Crystal, System, Functional, Remark, Log10 of the reaction probability per collision (250 °C)
amorphous MoO3 with 4.1 OH/nm² (native-oxide model for Mo) after O-H* + MoOF4 → O-MoOF3* + HF, "reaction MoOF3* + H2 → MoHOF2* + HF, surface cell area 1.46 nm², p = 10 Pa", transition-state theory on ωB97M-V//r2SCAN+rVV10, "not checked against measurements; from a constrained structure, not a true saddle; one patch of a glass that a learned potential made; the precursor's own reaction is doubtful; with estimated vibrations", -15.7
a-SiO2 with a surface OH coverage of 4.1 per nm², "reaction CoCp(CO)2 → Co(C5H5)(CO)* + CO (CoCp(CO)2 = dicarbonyl(cyclopentadienyl)cobalt) at a full inhibitor layer of (dimethylamino)trimethylsilane (bound by SiMe3(NMe2) + H* → SiC3H9* + C2H7N; 2.8 per nm²), less one molecule per cell,, surface cell area 1.45 nm², p = 10 Pa", transition-state theory on HSE06-D3(BJ)//r2SCAN+rVV10, not checked against measurements; its electronic state is in doubt; no saddle was found; one patch of a glass that a learned potential made; the products lie above the transition state; the slab has a lower form; with estimated vibrations, -16.1